First-principles data

[r²SCAN] CdClF (space group Pmn21): crystallographic density Dx = 4.96 g/cc, cohesive energy Ec = 2.97 eV/atom
[LDA against the same mixture] YZr3Si4 (space group Pmma), compare: mixture: LDA decomposition energy (compound minus competing-phase mixture) = 30 meV/atom
[r²SCAN] ordered Ba0.5Ca0.5MnO3 (space group P31c): crystallographic density Dx = 5.31 g/cc, cohesive energy Ec = 5.32 eV/atom
[r²SCAN] CrMo3N4 (space group Pm): rigidity modulus = 212 GPa, elastic modulus = 521 GPa